First-principles data

According to r2SCAN meta-GGA, orthorhombic La1 Mo1 N3 [Ama2, No. 40] has a dNN(Mo–N) of 1.78 Å and a dNN(La–N) of 2.45 Å.

At the r2SCAN meta-GGA level, tetragonal Al1 Hf1 Pd6 [P4/mmm, No. 123] shows a distance between nearest palladium atoms of 2.75 Å, a dNN(Pd–Al) of 2.76 Å and a dNN(Hf–Pd) of 2.79 Å.